alpha-alumina, point defect Pb_Al, charge 0, spin 1/2, about C3 symmetry, nucleus: Al with 6 O at 1.83 to 2.01 Å, 3.37 Å from the atom with the most spin, mean of 3 alike
functional: r²SCAN on HSE06 geometries
remark: the isotropic part lacks core polarization
isotropic ²⁷Al hyperfine coupling a: -3.56 MHz
axial ²⁷Al hyperfine coupling b (A∥ = a + 2b): 0.42 MHz